We ran ωB97M-V/SMD//B3LYP-D4 with no outer waters on the aqueous conversion of [AsO2(HPO4)(OH)]²⁻ (tetrahedral, singlet, ligand bound by 1 phosphoryl O, protonated at phosphoryl O) to [As(PO4)(OH)4]²⁻ (trigonal bipyramidal, singlet, ligand bound by 1 phosphoryl O) (balanced by liquid water; ligand, in any protonation state: phosphate) (remark: not checked against measurements) and found that its standard Gibbs energy change at 25 °C is 27.1 kJ/mol.
When Ga diffusion via vacancies in WC (space group P6̄m2, #187) (at a W lattice site with a paired W vacancy, rich limits bounded by the pure elements or by spontaneously forming vacancies, no competing compounds included) is calculated with DFT (r2SCAN) (remark: this method missed its lab check; diffusion in real samples may be far faster), the diffusion activation energy at the equilibrium vacancy concentration under W-rich conditions is 9.02 eV and the diffusion activation energy at the equilibrium vacancy concentration under C-rich conditions is 8.56 eV.
We ran r2SCAN+rVV10 on rev-vdW-DF2 geometries on an ordered monolayer of the thiol C2H6S (R-SH → RS* + ½ H2, R = ethyl) on pristine Rh(111) (Γ = 4.02 molecules nm⁻², 1/cell) (remark: not checked against measurements) and found that its ΔE_rxn per molecule (vs uncoated surface + gas, negative if favourable) is -2.23 eV and its work function of the surface without the monolayer is 5.24 eV.
When a free-standing [110] NW (diameter 0.45 nm) of AlSc (space group Pm3̄m, #221) (4 atoms/cell, cell formula Al₂Sc₂, 300 K, I ∥ wire axis) is calculated with PBEsol on rescaled r2SCAN geometries (remark: not checked against measurements; functionals differ widely on its moments), the ballistic conductance Gb with EF shifted by -0.2 eV is 3.02 G₀, the ballistic conductance Gb with EF shifted by -0.1 eV is 0.696 G₀, the ballistic conductance Gb with EF shifted by +0.1 eV is 0.768 G₀ and the ballistic conductance Gb with EF shifted by +0.2 eV is 1.93 G₀.